Simulation summary

Pt5Cu (space group P4/mmm), (110) surface, 5.8 Å film by r2SCAN meta-GGA -> calculated band gap E$_g$ 0.00 eV